Simulation summary

| compound | system | theory | remark | result |
|---|---|---|---|---|
| 4H-carborundum | substitutional Co on the Si site, 4H polytype, charge 0, spin 1/2, on the hexagonal site of Si, about Cs symmetry, nucleus: C with 3 Si at 1.87 to 1.89 Å and 1 Co at 1.93 Å, 1.93 Å from the atom with the most spin, mean of 2 alike | r2SCAN on HSE06 geometries | may be spin-contaminated; in a test radical the isotropic part was over 25% off the all-electron value | ¹³C isotropic hyperfine parameter a_iso -11.1 MHz; axial component b of the carbon-13 hyperfine tensor (A∥ = a + 2b) -5.01 MHz |
| diamond (carbon) | substitutional Cl, charge +1, spin 1, about C2v symmetry, nucleus: C with 4 C at 1.52 to 1.55 Å, 2.26 Å from the atom with the most spin, mean of 2 alike | HSE06 | - | ¹³C isotropic hyperfine parameter a_iso 14.1 MHz; axial component b of the carbon-13 hyperfine tensor (A∥ = a + 2b) 1.23 MHz; Voronoi spin population of the atom 0.023 electrons; atomic s spin population ρ_s (PAW sphere) 0.004 electrons; integrated p spin density inside the atomic PAW sphere 0.009 electrons |